First-principles data

Task: estimate the RPBE result for cubic aluminum (Fm-3m, #225) (in biaxial tension in (100), equal strains in the plane, free along its normal).
Answer: average biaxial true stress at 0.8% equibiaxial strain 0.78 GPa, average biaxial true stress at 2% equibiaxial strain 1.83 GPa, average biaxial true stress at 4% equibiaxial strain 3.31 GPa, average biaxial true stress at 6% equibiaxial strain 4.67 GPa, average biaxial true stress at 8% equibiaxial strain 5.80 GPa and average biaxial true stress at 8.7% equibiaxial strain 5.94 GPa

Task: estimate the LDA on r²SCAN+rVV10 geometries result for W-for-Zr substitution at the (010)-plane 180° ferroelectric domain wall in o-phase (Pca2_1) ZrO2 (with the tetragonal pattern reversed and the polar layers in register, which is locally Pbca, charge +2, defect at (0, 0, 0) of the non-polar parent's cell, one defect per 54 Å² of wall) (remark: not checked against measurements; uncorrected for its images' field, which can attract the wall).
Answer: domain-wall binding energy of the defect (positive = bound) -0.009 eV and energy difference between the two domains (absolute value) 0.002 eV

Task: estimate the B2GP-PLYP-D3(BJ)//ωB97X-D3(BJ) result for the gas-phase ion-pair formation e⁻ + toluene → CH2Ph⁺ + H⁻ + e⁻ (remark: not checked against measurements).
Answer: thermochemical onset at 0 K 10.37 eV

Q: What does r²SCAN ΔSCF on r²SCAN+rVV10 geometries give for a Cl atom (bonded to Zr of the surface) of reacted Si2Cl6 (split into Cl4Si2 (on O and Zr) and 2 × Cl (on Zr)) on bare monoclinic ZrO2(-111) (coverage 0.75 per nm²) (remark: its lab check passed, but had no case like this; other products may be lower)?
A: The Cl 2p3/2 binding energy (referenced to the vacuum level of the adsorbate-free surface, calibrated to one measured line) is 203.01 eV.

Q: What does r²SCAN+rVV10 give for single Au atom on free-standing graphene with a six-atom vacancy (one ring removed) whose 6 edge atoms are substituted by O (where it lands) (remark: this method missed its lab check)?
A: The out-of-plane distance from the centre plane of the sheet is 2.34 Å.

Task: estimate the r²SCAN on r²SCAN+rVV10 geometries result for a C atom (in C4H10Al; bonded to 2 H, C and Al; one of 2 alike) of reacted AlEt3 (split into C4H10Al (on O) and C2H5 (on Si)) on amorphous SiO2 with 4.1 OH per nm² (coverage 0.69 per nm²) (remark: one small patch, and a learned potential made the glass; the surface is metastable, as it has a lower form; other products may be lower).
Answer: ground-state QTAIM charge of C -0.72 e, C Bader charge (core-hole state, incl. hole charge) -1.36 e, screening electrons gained by the adsorbate with the core hole (Bader count, which overstates charge transfer) 0.10 and initial-state ΔBE(C 1s) range across like atoms (max − min) 0.13 eV

Task: estimate the ωB97M-V//ωB97X-D3(BJ) result for the fragmentation of gaseous SiH2(OH2)⁺ to SiH(OH2)⁺ and a neutral H atom (remark: not checked against measurements).
Answer: 0 K dissociation energy 2.16 eV

Task: estimate the r²SCAN+rVV10 result for a free-standing (0001) film of 6 cation layers cut from layered hexagonal (P63/mmc) ZnO (indexed on a 3.4 × 3.4 × 4.4 Å cell, bare) (remark: not checked against measurements).
Answer: cation Bader charge averaged over cation layer 1 on both sides (layer 1 = outermost) 1.27 e, cation Bader charge averaged over cation layer 2 on both sides (layer 1 = outermost) 1.29 e and cation Bader charge averaged over cation layer 3 on both sides (layer 1 = outermost) 1.29 e